DFT results

| crystal | space group | system | functional | remark | result | experimental value |
|---|---|---|---|---|---|---|
| monoclinic HfSi3Ge3C7 | Cm | - | r²SCAN | - | formation energy referenced to the Imm2 phases of HfSi6C7 and HfGe6C7 2.335 meV/atom | - |
| trigonal ScMn3Ni8 | P3m1 | Zn-on-Ni substitution (site 1 of 4), site fraction 1/24 | r²SCAN | - | density of states within about 0.4 eV of the Fermi energy 0.774 states/eV per atom; degree of spin polarisation around EF -47.23 %; total spin magnetic moment of the cell 46.53 μ_B; highest spin magnetic moment among all atomic sites 4.023 μ_B | - |
| cubic Sc4As3Se | Pm-3m | P-on-Se substitution, site fraction 1/4 | r²SCAN | - | energy of substitution 0.29 eV | - |
| hexagonal Ga2S3 | - | B-on-Ga substitution (site 2 of 2), site fraction 1/12 | HSE | - | computed largest Eg near the Fermi energy 2.981 eV; computed highest occupied to lowest unoccupied eigenvalue gap 2.981 eV | undoped Ga2S3 (α, monoclinic, Cc): optical gap = 3.44 eV |
| Li3CeSb2 | P-3m1 | (10-10) surface, 15.7 Å film | HSE | - | electron affinity χ 3.65 eV | - |
| As5P3 | P1 | - | vdW-DF2 | - | electron effective mass m* 0.26 m₀ | - |
| hexagonal Y5Si3 | P63/mcm | Ag-on-Y substitution (8-fold site), site fraction 1/30 | BEEF-vdW | doubtful: it includes the strain energy of another functional's geometry | energy of substitution 1.44 eV | - |
| orthorhombic ordered Ga0.5Al0.5As0.5Sb0.5 | Pmm2 | (100) surface, film thickness 10.5 Å | GGA-PBEsol | - | electron affinity χ 4.33 eV | - |
| rhombohedral Mn3Co3Si2 | R3m | (11-20) surface, film thickness 9.8 Å | r²SCAN | - | mean nearest-neighbor separation 2.376 angstrom; separation of the film's two opposite outermost atomic planes 8.838 angstrom; separation of the closest pair of atoms 2.306 angstrom | - |
| hexagonal PtCu3 | P63/mmc | - | GGA-PBEsol | - | density of states within about 0.4 eV of the Fermi energy 0.425 states/eV per atom | - |
| Mn3PtS8 | R-3m | sheet, 2 layers | r²SCAN | - | harmonic average of the effective mass of holes over crystal directions 0.708 m₀; highest spin magnetic moment among all atomic sites 3.129 μ_B | - |
| rhombohedral ordered InP0.8As0.2 | R-3m | (11-20) surface, film thickness 5.8 Å | DFT-LDA | doubtful: it includes the strain energy of another functional's geometry | surface energy per unit area 0.93 J m⁻² | - |
| orthorhombic Sc2InN | Cmcm | - | GGA-PBEsol | without LO-TO splitting | highest Γ-point phonon frequency 478 1/cm | - |
| Ir2CuZn | P4mm | (110) surface, 3.8 Å film | r²SCAN | - | density of states within about 0.2 eV of the Fermi energy 1.124 states/eV per atom | - |
| LaPdSn | P-62m | (10-10) surface, 19.7 Å film | GGA-PBEsol | - | density of states within about 0.2 eV of the Fermi energy 0.450 states/eV per atom | - |
| CsMnF4 | P4/n | Ni substituting for Mn, 1 in 4 | GGA-PBEsol | - | energy of substitution 2.88 eV | - |
| tetragonal YNbO4 | I41/amd | - | HSE06+BSE | - | binding energy of the first direct exciton 0.795 eV; energy of the first bright exciton 5.176 eV; real part of the complex refractive index at 589 nm with excitonic effects 2.045 | - |
| Pd9Au2Zn | P4/mmm | neutral N interstitial, 24-atom cell | HSE | doubtful | density of states within about 0.4 eV of the Fermi energy 0.556 states/eV per atom | - |
| Sr2CaAu2 | P4/mbm | - | GGA-PBEsol | - | lowest ω_opt(Γ) (< 0 if imaginary) 47.99 1/cm | - |
| MgTiO3 | P-1 | (100) surface, 5.0 Å film | HSE | - | electron affinity χ 1.57 eV | - |
| Y6SbP2S3 | P-1 | - | r²SCAN+D3(BJ) | - | density of states within about 0.4 eV of the Fermi energy 0.302 states/eV per atom | - |
| Ir2CoAl | P3m1 | (11-20) surface, 5.4 Å film | DFT-LDA | - | electron work function 4.66 eV | - |
| V5W4Ru | - | (101) film, about 9 Å thick ({510} on the underlying cubic axes) | HISS | - | computed band-gap energy 0.00 eV | - |
| LaMn2SiN | Cmcm | (100) surface, 3.8 Å film | GGA-PBEsol | not the ground state | mean nearest-neighbor separation 2.017 angstrom; separation of the film's two opposite outermost atomic planes 2.280 angstrom; separation of the closest pair of atoms 1.775 angstrom | - |